DFT results

formula, space group, case, theory, remark, result
Si₂Zr, Cmcm, "diffusion of interstitial O, along [010], the slowest diffusion direction", PBEsol + harmonic transition-state theory on rescaled r2SCAN geometries and vibrations, "not checked against measurements; an unconverged hop may be higher; most of the impurity would be trapped at vacancies, so a measured diffusivity would be lower", log10 of the diffusion coefficient in m²/s at 100 °C -22.0; log10 of the diffusion coefficient in m²/s at 400 °C -15.1; log10 of the diffusion coefficient in m²/s at 800 °C -11.9; Arrhenius activation energy E_a of diffusion at 400 °C 1.15 eV; log10 of the diffusion pre-exponential factor D_0 (m²/s) at 400 °C -6.5
TaSi2, P6222, "H migration by the interstitial mechanism, no tunneling, in the slowest direction, within the (001) plane", PBEsol + harmonic transition-state theory on rescaled r2SCAN geometries and vibrations, not checked against measurements, log10 of the diffusion coefficient in m²/s at 100 °C -13.0; log10 of the diffusion coefficient in m²/s at 400 °C -10.1; log10 of the diffusion coefficient in m²/s at 800 °C -8.7; Arrhenius activation energy E_a of diffusion at 400 °C 0.49 eV; log10 of the diffusion pre-exponential factor D_0 (m²/s) at 400 °C -6.4
NTa, P6̄2m, "diffusion of interstitial S, resting configuration: S substituting for N, displaced N atom pushed off its site, minimum-diffusivity direction within the (001) plane", r2SCAN + harmonic transition-state theory, "not checked against measurements; the small cell strains the interstitial, raising its energy; the small cell strains the saddle, raising its energy; one saddle of the network is mostly a move of host atoms, with an assumed prefactor; a lower path may have been missed; most of the impurity would be trapped at vacancies, so a measured diffusivity would be lower", log10 of the diffusion coefficient in m²/s at 100 °C -78.7; log10 of the diffusion coefficient in m²/s at 400 °C -46.5; log10 of the diffusion coefficient in m²/s at 800 °C -31.6; Arrhenius activation energy E_a of diffusion at 400 °C 5.34 eV; log10 of the diffusion pre-exponential factor D_0 (m²/s) at 400 °C -6.5
WC, P-6m2, "Br migration by the interstitial mechanism, at rest Br takes a site of C and pushes that atom out, in the slowest direction, along [001]", r2SCAN + harmonic transition-state theory, "not checked against measurements; the small cell strains the interstitial, raising its energy; the small cell strains the saddle, raising its energy; one saddle of the network is mostly a move of host atoms, with an assumed prefactor; a lower path may have been missed; most of the impurity would be trapped at vacancies, so a measured diffusivity would be lower", log10 of the diffusion coefficient in m²/s at 100 °C -94.8; log10 of the diffusion coefficient in m²/s at 400 °C -55.8; log10 of the diffusion coefficient in m²/s at 800 °C -37.7; Arrhenius activation energy E_a of diffusion at 400 °C 6.48 eV; log10 of the diffusion pre-exponential factor D_0 (m²/s) at 400 °C -7.2
V, Im3̄m, diffusion of interstitial B, RPBE + harmonic transition-state theory on rescaled r2SCAN geometries and vibrations, "the same calculation in r2SCAN missed its lab check on diffusivities; run without spin, though r2SCAN would give the crystal moments", log10 of the diffusion coefficient in m²/s at 100 °C -13.9; log10 of the diffusion coefficient in m²/s at 400 °C -10.5; log10 of the diffusion coefficient in m²/s at 800 °C -8.8; Arrhenius activation energy E_a of diffusion at 400 °C 0.58 eV; log10 of the diffusion pre-exponential factor D_0 (m²/s) at 400 °C -6.1
NiSi, Pnma, "diffusion of interstitial C, in the direction of most rapid transport, [100]", r2SCAN+rVV10 + harmonic transition-state theory on rescaled r2SCAN geometries and vibrations, "not checked against measurements; one hop wasn't confirmed by a DFT saddle, so a barrier may be higher; reaching this path from the most stable site may cost more", log10 of the diffusion coefficient in m²/s at 100 °C -19.7; log10 of the diffusion coefficient in m²/s at 400 °C -13.8; log10 of the diffusion coefficient in m²/s at 800 °C -11.0; Arrhenius activation energy E_a of diffusion at 400 °C 0.98 eV; log10 of the diffusion pre-exponential factor D_0 (m²/s) at 400 °C -6.4
IrO2, P42/mnm, "Ar migration by the interstitial mechanism, in the fastest direction, along [001]", PBEsol + harmonic transition-state theory on rescaled r2SCAN geometries and vibrations, "not checked against measurements; the small cell strains the saddle, raising its energy; most of the impurity would be trapped at vacancies, so a measured diffusivity would be lower", log10 of the diffusion coefficient in m²/s at 100 °C -10.1; log10 of the diffusion coefficient in m²/s at 400 °C -8.6; log10 of the diffusion coefficient in m²/s at 800 °C -7.9; Arrhenius activation energy E_a of diffusion at 400 °C 0.25 eV; log10 of the diffusion pre-exponential factor D_0 (m²/s) at 400 °C -6.7
Si₂Ti, Fddd, "diffusion of interstitial I, stable configuration: substitutional I plus the Si it ejects, parallel to [001], the direction of highest diffusivity, shortest cell edge a, longest c", RPBE + harmonic transition-state theory on rescaled r2SCAN geometries and vibrations, "not checked against measurements; the small cell strains the interstitial, raising its energy; the small cell strains the saddle, raising its energy; one saddle of the network is mostly a move of host atoms, with an assumed prefactor; one hop wasn't confirmed by a DFT saddle, so a barrier may be higher; most of the impurity would be trapped at vacancies, so a measured diffusivity would be lower", log10 of the diffusion coefficient in m²/s at 100 °C -43.1; log10 of the diffusion coefficient in m²/s at 400 °C -26.7; log10 of the diffusion coefficient in m²/s at 800 °C -19.1; Arrhenius activation energy E_a of diffusion at 400 °C 2.72 eV; log10 of the diffusion pre-exponential factor D_0 (m²/s) at 400 °C -6.3
additional C atom in a-Ti₃₅Si₂₂N₄₃, -, "over-barrier hopping only, averaged over simulation cells", PBEsol + harmonic transition-state theory on rescaled r2SCAN geometries and vibrations, "not checked against measurements; a most stable site has a host atom moved to another place, and a lower one may have been missed; a site's energy may be too low, if the glass itself settled; a cell of the glass isn't fully settled; the settled glass's own saddles weren't calculated, which makes the barrier unsure; for H in metallic glasses such barriers are mostly above the measured ones; a learned potential made the glass; may be off by several orders of magnitude", log10 of the diffusion coefficient in m²/s at 25 °C -49.2; log10 of the diffusion coefficient in m²/s at 100 °C -40.7; log10 of the diffusion coefficient in m²/s at 400 °C -25.4
AlCTi₂, P6₃/mmc, "diffusion of interstitial P, along the fastest diffusion direction, in the (001) plane", RPBE + harmonic transition-state theory on rescaled r2SCAN geometries and vibrations, "not checked against measurements; most of the impurity would be trapped at vacancies, so a measured diffusivity would be lower", log10 of the diffusion coefficient in m²/s at 100 °C -10.6; log10 of the diffusion coefficient in m²/s at 400 °C -8.6; log10 of the diffusion coefficient in m²/s at 800 °C -7.7; Arrhenius activation energy E_a of diffusion at 400 °C 0.33 eV; log10 of the diffusion pre-exponential factor D_0 (m²/s) at 400 °C -6.2
PtAl2, Fm-3m, N migration by the interstitial mechanism, r2SCAN+rVV10 + harmonic transition-state theory on rescaled r2SCAN geometries and vibrations, "not checked against measurements; the lowest interstitial has a host atom off its site, which may take a high barrier to reach; in the undisturbed crystal it would dissolve less, bind to vacancies much more strongly and perhaps move faster", log10 of the diffusion coefficient in m²/s at 100 °C -26.6; log10 of the diffusion coefficient in m²/s at 400 °C -17.8; log10 of the diffusion coefficient in m²/s at 800 °C -13.7; Arrhenius activation energy E_a of diffusion at 400 °C 1.45 eV; log10 of the diffusion pre-exponential factor D_0 (m²/s) at 400 °C -6.9
additional C atom in a-WN, -, "over-barrier hopping only, averaged over simulation cells", r2SCAN + harmonic transition-state theory, "not checked against measurements; a most stable site has a host atom moved to another place, and a lower one may have been missed; a lower path may have been missed; a cell of the glass isn't fully settled; the settled glass's own saddles weren't calculated, which makes the barrier unsure; an unconverged hop may be higher; for H in metallic glasses such barriers are mostly above the measured ones; a learned potential made the glass; may be off by several orders of magnitude", log10 of the diffusion coefficient in m²/s at 25 °C -65.9; log10 of the diffusion coefficient in m²/s at 100 °C -54.0; log10 of the diffusion coefficient in m²/s at 400 °C -32.9
N₅Ta₄, I4/m, "diffusion of interstitial C, kick-out path with C replacing lattice N, fastest axis [001]", r2SCAN + harmonic transition-state theory, "not checked against measurements; most of the impurity would be trapped at vacancies, so a measured diffusivity would be lower", log10 of the diffusion coefficient in m²/s at 100 °C -46.8; log10 of the diffusion coefficient in m²/s at 400 °C -28.4; log10 of the diffusion coefficient in m²/s at 800 °C -19.9; Arrhenius activation energy E_a of diffusion at 400 °C 3.06 eV; log10 of the diffusion pre-exponential factor D_0 (m²/s) at 400 °C -5.5
Mo₃Si, Pm3̄n, diffusion of interstitial B, PBEsol + harmonic transition-state theory on rescaled r2SCAN geometries and vibrations, "not checked against measurements; most of the impurity would be trapped at vacancies, so a measured diffusivity would be lower", log10 of the diffusion coefficient in m²/s at 100 °C -11.1; log10 of the diffusion coefficient in m²/s at 400 °C -9.3; log10 of the diffusion coefficient in m²/s at 800 °C -8.4; Arrhenius activation energy E_a of diffusion at 400 °C 0.30 eV; log10 of the diffusion pre-exponential factor D_0 (m²/s) at 400 °C -7.0
CTa, Fm3̄m, "diffusion of interstitial Ar, in its equilibrium configuration Ar kicks out a host C atom and occupies its site", r2SCAN + harmonic transition-state theory, "not checked against measurements; the small cell strains the interstitial, raising its energy; the small cell strains the saddle, raising its energy; a lower path may have been missed; most of the impurity would be trapped at vacancies, so a measured diffusivity would be lower", log10 of the diffusion coefficient in m²/s at 100 °C -55.3; log10 of the diffusion coefficient in m²/s at 400 °C -34.1; log10 of the diffusion coefficient in m²/s at 800 °C -24.3; Arrhenius activation energy E_a of diffusion at 400 °C 3.51 eV; log10 of the diffusion pre-exponential factor D_0 (m²/s) at 400 °C -7.8
HfB2, P6/mmm, "O migration by the interstitial mechanism, in the fastest direction, along [001]", r2SCAN+rVV10 + harmonic transition-state theory on rescaled r2SCAN geometries and vibrations, "not checked against measurements; most of the impurity would be trapped at vacancies, so a measured diffusivity would be lower", log10 of the diffusion coefficient in m²/s at 100 °C -19.9; log10 of the diffusion coefficient in m²/s at 400 °C -13.6; log10 of the diffusion coefficient in m²/s at 800 °C -10.7; Arrhenius activation energy E_a of diffusion at 400 °C 1.04 eV; log10 of the diffusion pre-exponential factor D_0 (m²/s) at 400 °C -5.8